| Crystal | Case | Theory | Remark | Result |
|---|---|---|---|---|
| gaseous W(O)H(OiPr) | name: hydrido(isopropoxo)oxotungsten | ωB97M-V//ωB97X-D3(BJ) | not checked against measurements | adiabatic ionization energy 7.63 eV |
| gaseous SiPhCl | name: chloro(phenyl)silicon | ωB97M-V//ωB97X-D3(BJ) | not checked against measurements | adiabatic ionization energy 8.25 eV |
| gaseous C4H3S (SMILES [c]1ccsc1) | - | ωB97M-V//ωB97X-D3(BJ) | not checked against measurements; a ground state's spin is unsure | adiabatic ionization energy 8.56 eV |
| gaseous Pd(hfac) | name: (hexafluoroacetylacetonato)palladium | ωB97M-V//ωB97X-D3(BJ) | not checked against measurements | adiabatic ionization energy 8.90 eV; vertical electron affinity 1.41 eV; adiabatic electron affinity 1.80 eV; anion vertical detachment energy 2.56 eV |